- Q³ α-cristobalite SiO₂(101) surface (4.9 SiOH nm⁻²), band of the Si-O stretch of OH bonded to Si (mixed with the bend of OH bonded to Si; motion of the slab's own bonds; the higher in wavenumber of 2 such; one mode per cell) at the reacting site before the step O-HfCl2(OH)* + H2O → O-HfCl(OH)2* + HCl (earlier: HfCl4 binds at O-H and loses Cl as HCl, then H2O replaces the grafted group's Cl with OH, releasing HCl), 1.6 nm² cell: rev-vdW-DF2 mean internuclear distance r of the bonds taking part in the stretch 1.628 Å
- hydroxylated α-Al₂O₃(0001) surface with 15.3 bridging OH groups per nm², band of the antisymmetric Al-C stretch of CH3 bonded to Al (the lower in wavenumber of 2 such; 2 modes per cell) at the reacting site after the step O-SiMe3* + Al2Me6 → O-Al2Me5* + SiMe4 (earlier: SiMe3(NMe2) binds at O-H and loses NMe2 as HNMe2), 1.4 nm² cell: r2SCAN+rVV10 (remark: the product may have lower forms) mean internuclear distance r of the bonds taking part in the stretch 2.001 Å, longitudinal interatomic force constant (Cartesian IFC) of the bond 9.7 eV/Å²